{"formula": "the reaction Ir(C2H4)2(Cp)* → Ir(C2H4)(Cp)* + C2H4* on Ir(111) precovered with 1.2 (Cp) per nm²", "case": "1.61 nm² cell", "xc": "optB88-vdW//rev-vdW-DF2", "remark": "the same calculation in rev-vdW-DF2 missed its lab check on clean surfaces' barriers; no saddle was found on the path; it binds differently on the clean surface; the clean surface's value is doubtful", "difference in the proposed energy profile's maximum, precovered minus clean surface, with the gas phase as energy zero [eV]": 0.51}